Calculated properties

## r-boron monosulfide (R-3m, no. 166)
r2SCAN+rVV10 results
density: 2.59 g/cm³
energy above competing phases: -43 meV/atom
cohesive energy: 5.18 eV/atom

## thallium indium ditelluride (R3m, no. 160)
r2SCAN+rVV10 results
density: 6.42 g/cm³
cohesive energy: 2.83 eV/atom

## orthorhombic germanium selenide, wavelength: 670, thickness: 2500, diameter: 30, bias: 5, gap: HSE06, bands: semilocal
AMSET (on r2SCAN's bands) results
mobility of electrons in the photodiode: 157.7 cm²/(V s)
mobility of holes in the photodiode: 29.6 cm²/(V s)

## BaNiO3 (Pn-3), (211) surface, no spin
r²SCAN results
remark: may be polar
surface energy: 0.7 J/m²

## Sc2SnTe4 (Pnma), (102) surface
r²SCAN results
surface energy: 0.4 J/m²

## Bi2S3 (P63mc)
HSE results
calculated band gap: 1.3 eV
measured: Bi2S3 (orthorhombic, Pnma): band gap 1.3 eV

## Cs2WO3S (P-3)
r²SCAN results
formation energy: -2.1 eV per atom

## ruthenium monoboride (P-6m2, no. 187)
r²SCAN results
volume: 10 Å³ per atom

## Mn2NH (R-3m, no. 166)
r²SCAN results
magnetic moment: 0.0 μB per atom

## vanadium diboride (I41/amd, no. 141)
r²SCAN results
formation energy: -0.8 eV per atom
measured: VB2 (P6/mmm): formation enthalpy -203.76 kJ/mol (298 K)

## Ca2LiN8 (P4/mmm, no. 123)
r²SCAN results
spin polarisation of the current, negative for the minority spin: 0.00 %
lowest plasma frequency of any direction: 2.14 eV
highest plasma frequency of any direction: 4.49 eV
resistivity times mean free path: 13.7 10⁻¹⁶ Ω m²
resistivity times mean free path, along the best axis: 10.5 10⁻¹⁶ Ω m²
resistivity times mean free path, along the worst axis: 36.7 10⁻¹⁶ Ω m²

## Hg2GeSe4 (I-42m, no. 121), carriers: holes
a thermal average over PBEsol's bands (fitted to HSE06's, with spin-orbit coupling) results
holes' conductivity mass on HSE06's bands: 0.487 mₑ